Simulation summary

With r2SCAN, we obtain for tetragonal Cs₂Cu₂TiSe₄ (P4₂/mcm) a ρ_calc of 5.05 g/cc, an energy above the lowest-energy combination of other phases of -54 meV/atom and a cohesive energy of the solid of 3.80 eV atom⁻¹.

Calculations on cubic ScMgAu₂ (Fm3̄m) with PBEsol yield a ρ_calc of 10.68 g/cc and a total density of states (TDOS) at EF of 0.49 per eV per atom.

With r2SCAN, we obtain for L12 TmAl₃ a ρ_calc of 5.63 g/cc, an energy above the lowest-energy combination of other phases of 6 meV/atom and a total density of states (TDOS) at EF of 0.30 per eV per atom. As measured, it has a density of 5.598 g/cm³ (X-ray density).

With r2SCAN, we obtain for Ti3Nb (Cmcm) a ρ_calc of 5.55 g/cc, an energy above the lowest-energy combination of other phases of 59 meV/atom, a cohesive energy of the solid of 5.06 eV atom⁻¹ and a total density of states (TDOS) at EF of 1.24 per eV per atom.

Calculations on B20 PtAl with PBEsol yield a ρ_calc of 12.78 g/cc and a total density of states (TDOS) at EF of 0.15 per eV per atom. Measurements on PtAl (P213) find a density of 12.8 g/cm³ (X-ray).

With PBEsol, we obtain for tetragonal SrPt₂Si₂ (I4/mmm) a ρ_calc of 9.76 g/cc and a total density of states (TDOS) at EF of 0.51 per eV per atom.

With r2SCAN, we obtain for tetragonal Li₂ZrHgCd₂ (P4/mmm) a ρ_calc of 7.78 g/cc, an energy above the lowest-energy combination of other phases of 21 meV/atom, a cohesive energy of the solid of 2.15 eV atom⁻¹ and a total density of states (TDOS) at EF of 0.51 per eV per atom.

With r²SCAN+rVV10, we obtain for hexagonal Ca₂N (P6₃/mmc) a ρ_calc of 2.17 g/cc, an energy above the lowest-energy combination of other phases of 14 meV/atom, a cohesive energy of the solid of 3.99 eV atom⁻¹ and a total density of states (TDOS) at EF of 0.26 per eV per atom.

With r2SCAN, we obtain for orthorhombic Ba₂ScF₇ (Immm) a ρ_calc of 5.12 g/cc, an energy above the lowest-energy combination of other phases of 127 meV/atom and a cohesive energy of the solid of 5.56 eV atom⁻¹.

With r2SCAN, we obtain for monoclinic KSn₂S₄ (C2/m) a ρ_calc of 3.50 g/cc, an energy above the lowest-energy combination of other phases of 52 meV/atom, a cohesive energy of the solid of 3.45 eV atom⁻¹ and a total density of states (TDOS) at EF of 0.33 per eV per atom.

With r²SCAN+U, we obtain for trirutile LiV₂F₆ a ρ_calc of 3.66 g/cc, an energy above the lowest-energy combination of other phases of -15 meV/atom and a total density of states (TDOS) at EF of 0.25 per eV per atom.

Calculations on orthorhombic LaOsIr₂Al₂ (Cmmm) with r2SCAN yield a ρ_calc of 12.07 g/cc, an energy above the lowest-energy combination of other phases of 131 meV/atom, a cohesive energy of the solid of 6.26 eV atom⁻¹ and a total density of states (TDOS) at EF of 0.59 per eV per atom.

Calculations on monoclinic Ba₂Ti₂SiO₈ (Cm) with r2SCAN yield a ρ_calc of 4.30 g/cc, an energy above the lowest-energy combination of other phases of 54 meV/atom and a cohesive energy of the solid of 6.43 eV atom⁻¹.

Calculations on trigonal Cu₂AgAu₇AlO₂ (P3m1) with r²SCAN+rVV10 yield a ρ_calc of 14.68 g/cc, an energy above the lowest-energy combination of other phases of 42 meV/atom, a cohesive energy of the solid of 4.36 eV atom⁻¹ and a total density of states (TDOS) at EF of 0.21 per eV per atom.

Calculations on orthorhombic Zn₂(SeO₃)Cl₂ (Pccn) with r²SCAN+rVV10 yield a ρ_calc of 3.78 g/cc, an energy above the lowest-energy combination of other phases of -1 meV/atom and a cohesive energy of the solid of 3.46 eV atom⁻¹. Experimentally, Zn2(SeO3)Cl2 (Pccn) has a density of 3.64 g/cm³ (α, orthorhombic, calculated from X-ray cell).

With r²SCAN+rVV10, we obtain for monoclinic NiCr₂Se₂S₂ (C2/m) a ρ_calc of 5.30 g/cc, an energy above the lowest-energy combination of other phases of 18 meV/atom and a cohesive energy of the solid of 4.21 eV atom⁻¹.